Computed values

r²SCAN predicts that a (100)-oriented tetragonal Fe3 Ga1 Ni4 surface (space group I4/mmm, no. 139) has a workfunction of 4.3 eV.
r²SCAN gives the (10-10) surface of WFe2 (space group P63/mmc) a workfunction of 4.5 eV.
GGA-PBEsol gives a (331)-oriented cubic Mg1 Ru2 Sb1 surface (space group Fm-3m, no. 225) a workfunction of 4.2 eV.
r²SCAN gives the (103) surface of Mg4In2N (space group I41/amd) a workfunction of 3.6 eV.
r²SCAN predicts that a (110)-oriented orthorhombic Er1 Si1 surface (space group Pnma, no. 62) has a workfunction of 3.4 eV.
r²SCAN gives the (001) surface of La2Ru (space group Pnma) a workfunction of 2.5 eV.
r²SCAN+rVV10 gives a (12-32)-oriented rhombohedral Ce2 Fe1 Ru3 surface (space group R-3m, no. 166) a workfunction of 3.3 eV.
r²SCAN gives a (112)-oriented tetragonal Bi1 Sn2 Sr5 surface (space group I4/mcm, no. 140) a workfunction of 2.3 eV.
r²SCAN predicts that a (1-10)-oriented triclinic As2 Ca1 P1 surface (space group P-1, no. 2) has a workfunction of 4.8 eV.
r²SCAN gives a (111)-oriented cubic In1 Pd1 Sc2 surface (space group Fm-3m, no. 225) a workfunction of 3.4 eV.
r²SCAN predicts that a (100)-oriented tetragonal Mg1 Nd2 Ni2 surface (space group P4/mbm, no. 127) (NSP calculation) has a workfunction of 3.3 eV.
r²SCAN gives a (110)-oriented cubic Al13 Cr4 Si4 surface (space group F-43m, no. 216) a workfunction of 4.1 eV.
r²SCAN predicts that a (10-10)-oriented hexagonal Ca1 Ni2 Zn3 surface (space group P6/mmm, no. 191) (NSP calculation) has a workfunction of 3.9 eV.
r²SCAN gives a (001)-oriented tetragonal Ca1 Rh2 Ta1 surface (space group P4/mmm, no. 123) a workfunction of 2.1 eV.
r²SCAN predicts that a (0001)-oriented rhombohedral C2 Ta1 Ti3 surface (space group R-3m, no. 166) has a workfunction of 4.7 eV.
r²SCAN predicts that a (101)-oriented tetragonal Ga1 Nb1 Rh2 surface (space group I4/mmm, no. 139) has a workfunction of 4.7 eV.
DFT-LDA gives a (211)-oriented CsCl-type YRh surface a workfunction of 3.5 eV.
r²SCAN gives a (121)-oriented orthorhombic Al1 Si2 Tm2 surface (space group Immm, no. 71) a workfunction of 3.6 eV.
r²SCAN gives the (02-1) surface of YWN2 (space group P-1) a workfunction of 2.2 eV.
r²SCAN gives a (212)-oriented tetragonal Nb3 Tc1 surface (space group P4/mmm, no. 123) a workfunction of 3.8 eV.
r²SCAN+rVV10 gives a (010)-oriented orthorhombic B4 Os1 Th1 surface (space group Cmmm, no. 65) a workfunction of 3.0 eV.
r²SCAN predicts that a (210)-oriented orthorhombic Si1 Ti1 W1 surface (space group Pnma, no. 62) has a workfunction of 4.6 eV.
r²SCAN gives a (10-10)-oriented C14 Laves phase BaMg2 surface a workfunction of 2.3 eV.
r²SCAN gives a (110)-oriented cubic Li3 Pb1 surface (space group Fm-3m, no. 225) a workfunction of 3.8 eV.
r²SCAN gives a (10-10)-oriented hexagonal La1 Si3 Ta1 surface (space group P63/mmc, no. 194) a workfunction of 3.9 eV.
r²SCAN+rVV10 gives a (20-23)-oriented hexagonal Cu4 La1 Sc1 surface (space group P6/mmm, no. 191) a workfunction of 3.4 eV.
r²SCAN+rVV10 predicts that a (001)-oriented orthorhombic Bi2 Cs3 In2 surface (space group Immm, no. 71) has a workfunction of 1.7 eV.
r²SCAN predicts that a (11-26)-oriented rhombohedral Na6 Pd1 Sn2 surface (space group R-3m, no. 166) has a workfunction of 2.6 eV.
r²SCAN predicts that a (631)-oriented tetragonal Mo8 W1 surface (space group I4/mmm, no. 139) has a workfunction of 4.0 eV.
r²SCAN predicts that the (130) surface of Zr4BN2 (space group Cmcm) has a workfunction of 3.4 eV.
r²SCAN gives a (012)-oriented orthorhombic Ag1 Ge3 Sr2 surface (space group Fmmm, no. 69) a workfunction of 3.4 eV.
r²SCAN gives the (110) surface of Zr3Te (space group I-4) a workfunction of 3.2 eV.